Calculated properties

DFT-r2SCAN predicts that Gd$_2$Mg$_7$Ru (P4/mmm) has a theoretical density of 4.19 g cm⁻³, a formation energy ΔE$_{cp}$ relative to the most competing phases of 23 meV per atom, a cohesive energy E$_c$ of 2.73 eV/atom and a density of states at the Fermi energy of 0.32 per eV per atom.

DFT-PBE predicts that BaRhO$_3$ (Pnma) (no spin) has a theoretical density of 6.38 g cm⁻³, a cohesive energy E$_c$ of 5.06 eV/atom and a density of states at the Fermi energy of 0.73 per eV per atom.

DFT-r2SCAN predicts that TaB$_3$ (P$\bar{6}$2m) has a theoretical density of 10.42 g cm⁻³, a cohesive energy E$_c$ of 6.83 eV/atom and a density of states at the Fermi energy of 0.316 per eV per atom.

r2SCAN+U gives Pb$_4$Fe$_3$O$_8$ (Amm2) a theoretical density of 8.20 g cm⁻³.

r2SCAN+U+rVV10 gives Pb2Mn3O8 (C2/m) a theoretical density of 6.96 g cm⁻³ and a formation energy ΔE$_{cp}$ relative to the most competing phases of -3 meV per atom.

DFT-r2SCAN predicts that Rb$_2$Ag(CN)$_2$ (P$\bar{1}$) has a theoretical density of 2.42 g cm⁻³, a formation energy ΔE$_{cp}$ relative to the most competing phases of 308 meV per atom and a cohesive energy E$_c$ of 4.26 eV/atom.

DFT-r2SCAN predicts that NaRuSb (P4/nmm) (no spin) has a theoretical density of 6.11 g cm⁻³, a cohesive energy E$_c$ of 3.62 eV/atom and a density of states at the Fermi energy of 0.29 per eV per atom.

DFT-r2SCAN predicts that K$_2$Mg(CO$_3$)$_2$ (R$\bar{3}$m) has a theoretical density of 2.80 g cm⁻³, a formation energy ΔE$_{cp}$ relative to the most competing phases of -12 meV per atom and a cohesive energy E$_c$ of 5.30 eV/atom. As measured, K2Mg(CO3)2 (R-3m) has a density of 2.671 g/cm³ (single crystal).